Calculated properties

When the cleavage of HF* to F* + H* on Rh(111) with a preadsorbed O adlayer of areal density 11.9 nm⁻² (slab area 1.01 × 10⁻¹⁴ cm² per cell) is calculated with r²SCAN+rVV10//rev-vdW-DF2 (remark: the same calculation in rev-vdW-DF2 missed its lab check on clean surfaces' barriers; the slab's lower magnetic state isn't used), the intrinsic activation energy of the surface step, from the adsorbed reactant is 1.04 eV, the Ea,rev (from separately adsorbed products) is 0.46 eV, the transition-state energy referenced to the vapour-phase reactant is 0.76 eV and the ETS(covered) − ETS(clean), both relative to the gas phase is 0.50 eV.